Calculations on the reaction SiHCl3(g) + H* → SiHCl2* + HCl(g) (exchange with a surface group; the two bonds swap partners) at a surface Ge atom on hydrogen-terminated Ge(001)-2×1 surface (A = 2.56 nm² per surface cell) with rev-vdW-DF2//r²SCAN+rVV10 (remark: not checked against measurements) yield an adsorption energy of the reactant before it reacts (negative values mean binding) of -0.26 eV, a ΔE$_{rxn}$ from the separated reactants to the separated products of 0.37 eV, an E$_{rxn}$ with the gaseous product still adsorbed, relative to the separated reactants of 0.20 eV and an energy required to desorb the gaseous product of 0.17 eV. Calculations on one Mn atom on a substrate-free InSe single layer with an isolated Se vacancy in the uppermost Se plane with HSE06+rVV10 on r²SCAN+rVV10 geometries (remark: not checked against measurements; assumes that the spin changes freely; leaving the opening costs more) yield an energy barrier for passing through the monolayer from its lowest-energy site of 0.94 eV. With ωB97M-V//ωB97X-D3(BJ), we obtain for the vapor-phase conversion of RhCl(CO) into RhHClF(CO) via HF oxidative addition (remark: this method missed its lab check on activation energies) an enthalpic barrier at 298 K from infinitely separated reactants along the triplet reaction path of 153.2 kJ mol⁻¹. With r²SCAN+rVV10, we obtain for a gain peak (mostly the antisymmetric C-H stretch of CH3 bonded to O) in the infrared difference spectrum (after less before, reacting groups only, field normal to the surface, 20 cm-1 line width) of the step O-H* + SiPh(OMe)3 → O-SiPh(OMe)2* + MeOH on (0001)-oriented α-Al$_{2}$O$_{3}$ with a hydroxylated surface (15.3 bridging OH sites/nm²) (in-plane cell area of 1.4 nm²) (remark: not checked against measurements; the product may have lower forms) a per-cell gain in infrared absorption intensity, given as that of one equally tall line of 15 km/mol. Calculations on interstitial fluorine (F) at the metastable coincident interface between Ta-terminated WC-type TaN(0001) and Al-terminated θ-CuAl$_{2}$(001) (Γ = 1/1.08 atoms/nm², 3:15 interface supercell, twisted by 15°, TaN lattice strained 0.1% and -3.7%) with RPBE (remark: the same calculation in r2SCAN missed its lab check; an idealized interface, with no sites tried inside the TaN; the clean interface may be only metastable; the fracture surfaces are metastable; the conductor would break within itself first) yield a solute-induced change in the work of separation per solute atom in the Rice-Wang model, solute on the CuAl$_{2}$ side after fracture (negative = embrittling) of -1.14 eV. Calculations on Y-O bond breaking by H$_{3}$PO$_{4}$(aq) in Y$_{2}$O$_{3}$ modeled as an YF$_{2}$(H$_{2}$O)-OY(OH)$_{2}$(H$_{2}$O) cluster (3 added explicit waters, c(etchant) = 1 mol/L, via initial addition of the new group to the metal) with B3LYP-D4/C-PCM (remark: this method missed its lab check; rough, as its top isn't a saddle; the metal has fewer neighbors than in many solids, so may react far more easily than its film; the metal may hold too few waters; ωB97M-V's barriers on metals are below measured ones; forms with a further bridge, which can be much lower, were left out) yield a Gibbs free energy rise ΔG (25 °C, between the two barrier-defining points of ωB97M-V) of 19.4 kJ mol⁻¹. With r2SCAN, we obtain for Hf$_{0.5}$Zr$_{0.5}$O$_{2}$ (Pca2₁) doped with Sn at 6.25% of the cation sublattice ((111) film, +2% biaxial strain, Hf$_{15}$Zr$_{15}$Sn$_{2}$O$_{64}$ SQS cell, homogeneous polarization switching with polar and spacer layers interchanged) (remark: not checked against measurements) a ΔE(reversed − initial), same dopant site occupancy of 0.4 meV per formula unit and a half of the polarisation reversal 2P_s along the c-axis of 40.9 μC/cm2. Calculations on an O atom (bonded to 3 Ga; 3.16 Å from the defect) at interstitial H (charge -1; as H on metal; nearest metals Ga at 1.7 Å, Ga at 1.9 Å, Ga at 2.8 Å, Ga at 3.2 Å and Ga at 3.3 Å) in amorphous Ga$_{2}$O$_{3}$ with r2SCAN (remark: such values missed their lab check; a learned potential made the glass; usually not the lowest form at this charge) yield a C_Q (e²qQ/h) of ¹⁷O of 6.58 MHz and an electric-field-gradient (EFG) asymmetry η of 0.33. Calculations on the mean spectrum of 8 random O atoms in amorphous InGaZnO_x (In/Ga/Zn molar ratio 3/2/1) (defect-free, melt-quenched sample 2, broadened by 1 eV, energy scale aligned to the experimental peak of ZnO) with LAK with a full core hole on r²SCAN geometries (remark: such values missed their lab check; a learned potential made the glass) yield a photon energy at which the O K-edge absorption cross section first reaches 0.25 Mb of 531.64 eV, an intensity-weighted mean energy of the O K-edge absorption (528–548 eV) of 538.36 eV, an E$_{peak}$ (O K-edge XAS, peak 1 of 2) of 534.1 eV and an absorption peak position E$_{peak}$ at the O K edge (peak 2 of 2) of 538.1 eV. Calculations on the etch reaction CuCl2(s) + 2 CH3COOH(g) → Cu(CH3COO)2(g) + 2 HCl(g) of bulk CuCl2 (space group C2/m) with RPBE//r²SCAN+rVV10 (remark: only r2SCAN+rVV10 has a lab check's verdict) yield an overall reaction energy, normalized per atom removed of 1.00 eV. With HSE06, we obtain for a Hg$_\text{Sn}$ center in rutile SnO$_{2}$ (space group P4$_{2}$/mnm) (total spin moment of 1 μB in the +1 charge state and 2 μB in the 0 charge state) (remark: such values missed their lab check) a PL band width W(0 K) for electron capture by the +1 state of 0.57 eV. With optB88-vdW on rev-vdW-DF2 geometries, we obtain for an ordered monolayer of the thiol C11H24S (R-SH → RS* + ½ H2, R = undecyl) on clean RuAl(110) (2-molecule cell, 3.19 molecules/nm²) (remark: this kind of calculation missed its lab check; r2SCAN+rVV10's magnetism here may be an artefact; such changes were mostly too negative; noisy by about 0.05 eV) a work function change upon coating of -1.01 eV. With DD-r²SCAN, we obtain for C on O's site in bixbyite In2O3 (space group Ia-3) (net spin 1 μB at charge +3 and 0 μB at charge +2) (remark: it has rearranged away from the named sites; a lower state was found; one charge is never the lowest (negative U)) a (+2/+3) defect level above the top of the valence band of 2.05 eV and a (+2/+3) defect level below the bottom of the conduction band of 1.47 eV. Calculations on the reaction O-H* + Si2Cl6 → O-Si(SiCl3)Cl2* + HCl (first ligand exchange; SiCl3 = trichlorosilyl) on hydroxylated m-ZrO$_{2}$(-111) slab carrying 2.3 terminal OH, 2.3 bridging OH and 2.3 H$_{2}$O per square nanometre (in-plane supercell area of 1.33 nm²) with r²SCAN+rVV10 (remark: not checked against measurements; other bonds change too) yield a ΔE$_{rxn}$ (separated reactants → separated products) of -0.76 eV, a net energy change for adsorption plus surface reaction, starting from separated reactants and excluding product desorption of -1.33 eV and a ΔE$_{des}$ (gaseous product) of 0.57 eV. With r²SCAN on r²SCAN+rVV10 geometries, we obtain for a Si atom (bonded to 4 Br, and to O of the surface) of intact adsorbed SiBr4 on Ru(0001)-(2×2) with 0.25 ML of O in hcp sites (at a coverage of 0.99/nm²) (remark: at best metastable, as a reacted form is lower) a Bader charge on Si in the ground state of 2.49 e, a Si Bader charge (core-hole state, incl. hole charge) of 1.47 e and a ΔN$_{Bader}$ of the adsorbate (core-hole state minus ground state, overestimates charge transfer) of 1.07. With HSE06-D3(BJ)//r²SCAN+rVV10, we obtain for the reaction O-SiMe(NMe2)2* + NH3 → O-SiMe(NH2)(NMe2)* + HNMe2 (co-reactant's ligand exchange; following O-H* + SiMe(NMe2)3 → O-SiMe(NMe2)2* + HNMe2; the grafted Si is bonded to one O of the surface) on α-cristobalite SiO$_{2}$(101) surface with 4.9 single silanol groups/nm² (in-plane supercell area of 1.63 nm²) an energy of the slab's lowest unoccupied state relative to the vacuum level after reaction and removal of any gas-phase product of -0.85 eV. With HSE06, we obtain for the Sc$_\text{Si}$-O$_\text{i}$ associate in 4H-SiC (4H, Si(k) site, q = 0, S = 1/2, approx. Cs symmetry) a total spin-up minus spin-down population of the C atoms of 0.80 electrons, a total spin-up minus spin-down population of the O atoms of 0.08 electrons, a total spin-up minus spin-down population of the Sc atoms of 0.07 electrons and a total spin-up minus spin-down population of the Si atoms of 0.05 electrons. With RPBE//rev-vdW-DF2, we obtain for SiH$_{2}$I$_{2}$(ads) → SiH$_{2}$I(ads) + I(ads) on Si-terminated CoSi$_{2}$(111), CH$_{2}$CHCH$_{2}$-precovered at 6.3 nm⁻² (in-plane cell area 1.12 nm²) (remark: the surface itself rearranges; the search may have missed a lower arrangement of the layer; a lower path may have been missed; no saddle, and the path may rise further; the top lies below the separated reactants or products) an apparent barrier along the proposed path, referenced to the gas-phase reactant of 2.61 eV. With optB88-vdW//rev-vdW-DF2, we obtain for Ni(CH2CCH2) adsorbed on Ni-terminated δ-Ni2Si(100) (axes b < a < c) precovered with 8.6 SiCl per nm² (1.05 nm² cell) (remark: the same calculation in rev-vdW-DF2 missed its lab check on clean surfaces; the layer has a lower arrangement that the search missed) a formation energy relative to Ni(s), CH$_{4}$(g) and H$_{2}$(g) of 5.29 eV. With r2SCAN, we obtain for hexagonal zirconium boride ZrB$_{2}$ (space group P6/mmm) (AlB$_{2}$-type, uniaxial tension along [0001], other stress components relaxed) a true tensile stress at 1% strain of 3.88 GPa, a true tensile stress at 2.5% strain of 9.45 GPa, a true tensile stress at 5% strain of 18.0 GPa, a true tensile stress at 7.5% strain of 25.5 GPa, a true tensile stress at 10% strain of 32.0 GPa and a true tensile stress at 12.5% strain of 37.4 GPa. With r²SCAN-D4//ωB97X-D3(BJ), we obtain for the gas-phase dissociative ionization e⁻ + IrCp(vtms)(CO) → IrCp(vtms)⁺ + CO + 2 e⁻ (vtms: vinyltrimethylsilane) (remark: not checked against measurements) a thermodynamic energy threshold E$_{thr}$ at 0 K of 8.72 eV. Calculations on the decomposition of Al(CH$_{3}$)$_{2}$Cl* to Al(CH$_{3}$)Cl* + CH$_{3}$* on the (110) face of IrAl terminated by both aluminum and iridium and carrying 3.9 Al adatoms per square nanometer (in-plane cell area 1.02 nm²) with harmonic transition-state theory on rev-vdW-DF2 (remark: this method missed its lab check on clean surfaces' barriers; it may split as it lands; the saddle is mainly another motion than the bond's breaking; may be too fast, as any rise to the separated fragments isn't counted; further bonds break past the saddle) yield a base-10 logarithm of the forward reaction rate constant in s⁻¹ at 200 °C of 6.3, a base-10 logarithm of the forward reaction rate constant in s⁻¹ at 300 °C of 7.4 and a base-10 logarithm of the forward reaction rate constant in s⁻¹ at 400 °C of 8.1. Calculations on Li/P co-substituted wurtzite AlN with cation-site fractions of 16.7% Li and 16.7% P (fully relaxed, one Al$_{32}$Li$_{8}$P$_{8}$N$_{48}$ SQS, lowest unconstrained polarization switching pathway found for 48 f.u.) with HSE06 on r²SCAN+rVV10 geometries (remark: not checked against measurements; the saddle is unconfirmed; may be too low) yield an energy barrier for polarization reversal of 44.5 meV per formula unit. With r2SCAN, we obtain for the Hf$_\text{Si}$-O$_\text{N}$ associate in β-Si$_{3}$N$_{4}$ (charge state -3, at the N site coordinated by 3 Si at 1.73–1.74 Å) a 2-atom average of the Si net atomic charge (Bader) at 2.2 Å from the defect center of 1.83 e, an atoms-in-molecules (AIM) charge of one silicon atom 2.4 Å from the defect's center of 3.08 e, a 2-atom average of the N net atomic charge (Bader) at 2.5 Å from the defect center of -2.18 e, a 2-atom average of the N net atomic charge (Bader) at 2.8 Å from the defect center of -2.31 e, an atoms-in-molecules (AIM) charge of one nitrogen atom 3.0 Å from the defect's center of -2.21 e and an atoms-in-molecules (AIM) charge of one nitrogen atom 3.2 Å from the defect's center of -2.30 e. With HSE06, we obtain for a Si vacancy near the interface in a HfO$_{2}$/SiO$_{2}$/Si$_{0.75}$Ge$_{0.25}$(001) stack, Si$_{0.75}$Ge$_{0.25}$ strained to Si (4.5 Å into the Si0.75Ge0.25 from interface 4, the lower (001) face of Si0.75Ge0.25 against SiO2, at a site bonded to 1 Ge + 3 Si, Fermi level at the VBM of Si0.75Ge0.25, against Si) (remark: one site in one model; includes a wider rearrangement of the stack; not converged with the cell's size; not checked against measurements) an E$_{f}$ (q = +2) of 3.75 eV, an E$_{f}$ (q = +1) of 3.39 eV, an E$_{f}$ (q = -1) of 3.67 eV and an E$_{f}$ (q = -2) of 4.40 eV. With r²SCAN+rVV10, we obtain for the reaction Mn(CH3CN)2* + 2 Cl* → Mn vacancy + MnCl2(CH3CN)2(g) at a top Mn atom (originally bonded to 5 Cl) on MnCl$_{2}$(10-14) facet (surface area of 1.58 nm² per cell) (remark: not checked against measurements; a state may be metastable) an energy to desorb the etch product of 2.68 eV. Calculations on Sn at the Σ5 (001) twist boundary in face-centred cubic Rh (most open Rh substitutional site, solute coverage 1/0.72 nm⁻²) with r2SCAN (remark: this method missed its lab check) yield an impurity segregation energy with respect to the substitutional position in bulk Rh (negative = attractive) of -0.54 eV. With r²SCAN ΔSCF on r²SCAN+rVV10 geometries, we obtain for a C atom (in C5H7O2; bonded to 3 H and C; one of 2 alike) of reacted acetylacetone (enol) (split into C5H7O2 (on Zn) and H (on O)) on hydroxylated wurtzite ZnO(10-10) with 3.0 on-top OH, 3.0 μ-OH and 3.0 H$_{2}$O per square nanometre (at a coverage of 0.75/nm²) (remark: other products may be lower) a C 1s core-level binding energy (CLBE, from the surface's pre-adsorption vacuum level, aligned to one measured peak) of 289.99 eV. With HSE06 on r²SCAN geometries, we obtain for an O atom (bonded to 1 In, 2 Ga and 1 Zn; 3.80 Å from the defect) at interstitial H (charge -1; as a hydroxyl; nearest metals Zn at 2.3 Å, Zn at 2.4 Å, In at 2.6 Å, Ga at 2.6 Å and Ga at 2.7 Å) in amorphous In-Ga-Zn oxide (In:Ga:Zn = 2:3:1) (remark: such values missed their lab check; a learned potential made the glass; metals trap two of the electrons, and in HSE06 such forms are almost never as stable as charge +1; includes a lasting rearrangement of the glass) a C_Q (e²qQ/h) of ¹⁷O of -1.95 MHz. With PBEsol on HSE06 geometries, we obtain for a Cd$_\text{Al}$ center in aluminum nitride AlN (charge +1, spin 1, about C1 symmetry, nucleus: Al with 4 N at 1.88 to 1.90 Å, 1.9 Å from the atom with the most spin, mean of 2 alike) (remark: the isotropic part lacks core polarization) a ²⁷Al isotropic hyperfine coupling constant of -6.58 MHz and a ²⁷Al dipolar hyperfine coupling b (A$_{∥}$ = a$_{iso}$ + 2b) of 0.41 MHz. Calculations on H2O + AlCl2(NH2)(H2O) → NH3 + AlCl2(OH)(H2O) (in water) (undissociated molecules at 1 mol/L in pure water, no explicit solvent) with LC-ωPBE-D3(BJ)/SMD//B3LYP-D4 (remark: checked against only a few measurements) yield a reaction free energy at 25 °C of 38.7 kJ mol⁻¹. With r²SCAN+rVV10, we obtain for a surface O atom (bonded to H, and to Si of the adsorbate; donating an H bond to O; 0.2 Å above the adsorbate-free surface's top heavy atom) beside reacted SiHMe3 (split into C3H10OSi (with OH from the slab, with no bond to the surface) and H (on Si)) on Si$_{0.5}$Ge$_{0.5}$(100) with every Si–Ge dimer saturated by OH (on Si) and H (on Ge), adjacent dimers in a row oppositely oriented (at a coverage of 0.82/nm²) (remark: one random arrangement of the alloy; other products may be lower) a bond length d(O-H) of 0.97 Å, a surface–adsorbate O–Si bond length of 1.65 Å and a H···O distance of the donated hydrogen bond of 1.88 Å.